crystal, space group, theory, V/N [Å3/atom]
hexagonal HfPt6Sc, P6_3/mmc, DFT (r2SCAN), 16.0
rhombohedral HoO6RhSr3, R-3c, r²SCAN+rVV10, 14.0
tetragonal La4SrTe5, I4/m, r²SCAN+rVV10, 34.2
TiV2, I4/mmm, DFT (r2SCAN), 15.4